Calculated properties

compound; case; functional; remark; result
a-SiO2 with an OH site density of 4.1 sites/nm²; "reaction [CHO2]* + MoO2Cl2 → Cl* + [CHO2]MoO2Cl at a full inhibitor layer of HCOOH (bound by HCOOH + OH* → CHO2* + H2O; 4.1 per nm²), 1.45 nm² cell"; ωB97M-V//r2SCAN+rVV10; "not checked against measurements; one patch of a glass that a learned potential made; the slab has a lower form"; "reaction energy (from the separated reactants to the adsorbed products) -0.27 eV; reaction energy (from the separated reactants to the separated products) 0.38 eV"
the reaction SiH2N(CH3)2* → N(CH3)2* + SiH2* on Co/Si-terminated CoSi(100); -; rev-vdW-DF2; not checked against measurements; reaction energy (each species adsorbed separately) 0.28 eV
dissociation of adsorbed RuOF into adsorbed RuO and F on O-precovered Ru(0001) (7.9 O atoms per nm²); 1.02 nm² cell; rev-vdW-DF2; this method puts whole depositions too far uphill; reaction energy (each species adsorbed separately) 1.01 eV
amorphous Si3N4 with 4.3 NH2 and 4.3 NH per nm²; "reaction N-H* + Ru(EtCp)2 → N-Ru(EtCp)* + EtCpH (Ru(EtCp)2 = bis(ethylcyclopentadienyl)ruthenium) at a full inhibitor layer of HCOOH (bound by HCOOH + NH2* → CHO2* + NH3; 4.3 per nm²), less one molecule per cell,, 1.16 nm² cell"; optB88-vdW//r2SCAN+rVV10; "not checked against measurements; its edge-sharing tetrahedra may be unusually reactive; one patch of a glass that a learned potential made; the separated products may be too high; the slab has a lower form"; reaction energy (from the separated reactants to the separated products) 2.03 eV
cleavage of adsorbed OH into coadsorbed H and O on an Ir(111) surface with a preexisting O coverage of 5.8 nm⁻²; 1.03 nm² cell; r2SCAN+rVV10//rev-vdW-DF2; not checked against measurements; reaction energy (each species adsorbed separately) 0.08 eV
TiN (100), bare; reaction WOCl4 → WOCl3* + Cl*, 1.16 nm² cell; r2SCAN+rVV10; not checked against measurements; reaction energy (from the separated reactants to the adsorbed products) -5.16 eV
aminated monoclinic HfO2(001) with bridging NH2 and OH densities of 3.8 and 3.8 nm⁻²; etch step *Hf + *OH + HF(g) → *Hf-F + H2O(g) (HF turning OH into H2O), 1.06 nm² cell; RPBE//r2SCAN+rVV10; "not checked against measurements; other bonds change too; the surface is metastable, as it has a lower form"; "reaction energy (from the separated reactants to the separated products) -0.50 eV; reaction energy (from the separated reactants to the adsorbed products, before desorption) -0.09 eV; desorption energy of the gaseous product -0.41 eV"
amorphous MoO3 with 4.1 OH/nm² (model of the native oxide on Mo); reaction O-H* + MoOCl4 → O-MoCl4(OH)*, 1.46 nm² cell; optB88-vdW//r2SCAN+rVV10; "not checked against measurements; one patch of a glass that a learned potential made"; reaction energy (from the separated reactants to the adsorbed products) -0.16 eV
reaction 2 NH2* → NH3* + NH* on Hf/N-terminated HfN(100); -; RPBE//rev-vdW-DF2; "not checked against measurements; the program warned about an electronic state"; reaction energy (each species adsorbed separately) 0.80 eV
bare Mo(110) slab; "reaction HfCl4 → HfCl3* + Cl* at a full inhibitor layer of ethanol (bound by EtOH → C2H5O* + ½ H2; 5.9 per nm²), 1.54 nm² cell"; optB88-vdW//r2SCAN+rVV10; "not checked against measurements; includes a rearrangement of the surface; the inhibitors move aside, over an unknown barrier"; reaction energy (from the separated reactants to the adsorbed products) -1.16 eV
reaction cyclo[C(CH2CH3)CH2CH2CHCH]* → EtCpH* + H* on Al-terminated RuAl(100); EtCpH: 1-ethylcyclopentadiene; optB88-vdW//rev-vdW-DF2; not checked against measurements; reaction energy (each species adsorbed separately) 0.12 eV
bare Cu(111) slab; "reaction [C6H6N]* + HfCp2Cl2 → Cl* + [C6H6N]Hf(C5H5)2Cl (HfCp2Cl2 = dichlorobis(cyclopentadienyl)hafnium) at a full inhibitor layer of aniline (bound by aniline → C6H6N* + ½ H2; 5.4 per nm²), 1.48 nm² cell"; r2SCAN+rVV10; "not checked against measurements; a surface atom is drawn up, over an unknown barrier"; "reaction energy (from the separated reactants to the adsorbed products) 0.84 eV; reaction energy (from the separated reactants to the separated products) 2.02 eV"